First-principles data

At the r2SCAN ΔSCF on r2SCAN+rVV10 geometries level, a surface Si atom (bonded to 3 Si, and to Si of the adsorbate; 0.3 Å below the adsorbate-free surface's top heavy atom) beside intact adsorbed Si2Cl6 on clean Si(100)-p(2×2) with buckled dimers (θ = 0.85 nm⁻²) (remark: its lab check passed, but had no case like this; at best metastable, as a reacted form is lower) shows a binding energy Eb of the silicon 2p3/2 level with respect to the vacuum level of the surface without adsorbates (calibrated to one measured line) of 104.43 eV, an EB(Si 2p3/2) − EB(substrate Si 2p3/2) of 0.19 eV, a ΔBE_initial(Si 2p3/2) vs. substrate peak of 0.16 eV and a core-hole screening contribution to the Si 2p3/2 BE shift relative to the substrate signal of 0.03 eV.